DFT results

Crystal, Symmetry, Case, Theory, Remark, Electron work function [eV]
TaFePt2, I4/mmm, "(100) surface, 7.7 Å film", DFT (r2SCAN), doubtful, 5.0
Ca₄SnP(101) surface, "P4/mmm, No. 123", 4.1 Å thick, DFT (r2SCAN), -, 2.2
TiAu2Zn2, Cmcm, "(001) surface, 8.6 Å film", DFT (PBEsol), -, 4.6
Ca2Mg3La, P4/mmm, "(101) surface, 11.1 Å film", MS-PBEl, -, 2.9